Task: estimate the r²SCAN+D3(BJ)-ATM+SOC result for HfZrCN (space group Pmm2, No. 25).
Answer: density of states within about 0.2 eV of the Fermi level 0.395 states/eV per atom

Q: What does DFT-HSE06 give for SnHg3Se2Te2 (space group Fmm2, No. 42) (lattice fixed to that of SnPb3Se2Te2)?
A: The density of states within about 0.2 eV of the Fermi level is 0.169 states/eV per atom.

Q: What does r²SCAN+SOC give for Ta3Ru4Cu (space group Pmmm, No. 47)?
A: The density of states within about 0.2 eV of the Fermi level is 0.292 states/eV per atom.

Task: estimate the DFT-r2SCAN result for Li2B (space group R-3m, No. 166).
Answer: density of states within about 0.2 eV of the Fermi level 0.242 states/eV per atom, Drude plasma energy (mean over directions) 5.147 eV, Drude plasma energy (in the basal plane) 5.931 eV, Drude plasma energy (along c) 3.023 eV, resistivity times mean free path, ρλ (mean over directions) 14.46 10⁻¹⁶ Ω m² and resistivity times mean free path, ρλ (in the basal plane) 11.14 10⁻¹⁶ Ω m²